crystal & system & method & shortest Al(adsorbate)-Ru(surface) bond length [angstrom] & largest Al-Cl bond length change upon adsorption [angstrom] & largest Al-C bond length change upon adsorption [angstrom] & largest C-H bond length change upon adsorption [angstrom] \\
\hline
AlMeCl2 adsorbed on Ru(0001), with a full layer of H in fcc hollows & adsorbed without dissociation, 0.99/nm² & r2SCAN+rVV10 & 3.00 & 0.055 & 0.017 & 0.005 \\